Pb6STe5 [C2/m] by r2SCANh → calculated minimum direct band gap 1.347 eV
Si4Ge3Sn [Cmm2] by TASK → optical absorption threshold at 10 per micron 2.391 eV, reflectivity R(λ = 589 nm) 36.54 %, 589 nm refractive index 4.047, 193 nm refractive index 1.195, imaginary part of the refractive index at 193 nm 2.777
C16H16N2Te4 [P-1] by r2SCAN+D3(BJ) (remark: doubtful) → directional harmonic mean hole mass ⟨1/m_h*⟩⁻¹ 1.629 mₑ
Hg2Cd4S3Se3 [P3m1], +1.6% biaxial strain in the (0001) plane by PET-MAD-S 1.6 (machine-learned potential) → volume 27.8 Å3/atom
Y5ScSb6 [C2/m], +1.5% biaxial strain in the (001) plane by r2SCAN meta-GGA → volume 29.7 Å3/atom
trigonal Ti3S4Te2 [P-3m1, trigonal] by rev-vdW-DF2 → calculated band gap 0.00 eV
Hg3MgS2Se2 [Cmm2] by r2SCAN meta-GGA → θ_D from the mean sound velocity 167.3 K
monoclinic Co3AuNi4 intermetallic [Cm, monoclinic] by r2SCAN meta-GGA (remark: doubtful: it includes the strain energy of another functional's geometry) → E_form 0.12 eV per atom
trigonal CsGeBiI6 [P312, trigonal] by vdW-DF-C09 (remark: doubtful: it relaxed to a cell whose proportions differ from the given one's by over 8%) → elastic stiffness coefficient c33 12.85 GPa, elastic stiffness coefficient c44 4.64 GPa, VRH Poisson's ratio 0.383, aggregate compressional wave velocity V_P 1.953 km/s, polycrystalline transverse sound velocity 0.850 km/s, θ_D from the mean sound velocity 79.33 K
cubic ruthenium platinum phosphide (RuPtP) [F-43m, cubic], +1% biaxial strain in the (110) plane by DFT (PBEsol) → volume 14.3 Å3/atom
trigonal Mo2Re2S3Te5 [P3m1, trigonal] by r2SCAN+rVV10 → mean density of states in a window of roughly ±0.4 eV centred on E_F 0.340 states/eV per atom, DOS spin polarization near E_F 26.85 %, maximum site-projected spin moment 0.783 Bohr magnetons
orthorhombic Ir3Co13 intermetallic [Cmm2, orthorhombic] by MACE-MPA-0 (machine-learned potential) (remark: without LO-TO splitting) → top zone-centre optical mode 243 cm⁻¹